Computed values

Q: What does vdW-DF give for Mo3PtSe6Te2 (Pm) (remark: doubtful: it includes the strain energy of another functional's geometry)?
A: The E_mix (ref. PtMo3Te8 and PtMo3Se8, both Pmm2) is -12.27 meV/atom.

Q: What does vdW-DF give for Mo3PtSe3Te5 (Pm) (remark: doubtful: it includes the strain energy of another functional's geometry)?
A: The E_mix (ref. PtMo3Te8 and PtMo3Se8, both Pmm2) is 5.931 meV/atom.